Er$_3$GaS$_6$ (erbium gallium sulfide) in Cmc2$_1$, light: 450, lifetime: 1, gap: G0W0, bands: semilocal by a photovoltaic cell's simulation (drift-diffusion, with G0W0's gap and AMSET on r²SCAN's bands) → optical-to-electrical conversion efficiency under 450 nm laser irradiation 0.00 %
ZnNi9O10 in P-1, (10-3) surface by r2SCAN → surface formation energy 1.10 J/m2